Computed values

Crystal; Space group; System; Method; Remark; Result
monoclinic AgMg₂InS₄; No. 8; -; hybrid DFT (HSE06); -; "hole Fermi surface complexity factor (HSE06) 4.4; HSE06 hole effective mass along the lightest direction 0.39 mₑ; minimum vertical separation between the two highest valence bands near the VBM (HSE06) 0.32 eV; assured p-type complexity factor at the HSE06 level 3.4; assured valence-band density of states effective mass at the HSE06 level 2.16 mₑ"
monoclinic Sc₂OSe₂; No. 12; (010) facet; DFT (r2SCAN); about 1.2 eV more on a face of like energy; "semilocal EA 3.53 eV; semilocal IP 4.94 eV"
tetragonal ordered PbTe₀.₈Se₀.₂; No. 139; -; derived from a search for surface states (r2SCAN+rVV10); may differ on a face or cut of like energy; surface band gap as a percentage of the bulk gap at the semi-local level 100 %
monoclinic ScZrSe₆; No. 6; -; optB86b-vdW; -; mean atomic volume 24 A^3/atom
orthorhombic Zr₄CuN₂; No. 63; -; DFT (r2SCAN); -; "modulus of rigidity (G) 104 GPa; elastic modulus (E) 261 GPa"
tetragonal SrLa₄Pt₄; No. 87; (310) facet; DFT (r2SCAN); -; surface energy γ 0.7 J/m^2
cubic stannic carbonate; No. 205; -; r2SCAN+rVV10; -; "density ρ 3.76 g/cm^3; energy relative to competing phases 34 meV per atom; cohesion energy 5.54 eV atom⁻¹"
tetragonal GdCd₂Sn; No. 123; (001) facet; RPBE; -; "H adsorption energy (RPBE) 0.11 eV; Cl adsorption energy (RPBE) -1.92 eV; hydrogen adsorption energy minus chlorine adsorption energy calculated with the RPBE functional 2.03 eV"
tetragonal PrMgGe; No. 129; -; DFT (r2SCAN); -; mean atomic volume 24 A^3/atom
chalcopyrite silver selenogallate; -; -; DFT (r2SCAN); -; "modulus of rigidity (G) 17 GPa; elastic modulus (E) 47 GPa"
rhombohedral BaCu₄As₂; No. 166; (101̄7) facet; DFT (PBEsol); -; WF 3.9 eV
tetragonal Ca₄CdO₅; No. 87; -; DFT (r2SCAN); -; "modulus of rigidity (G) 75 GPa; elastic modulus (E) 186 GPa"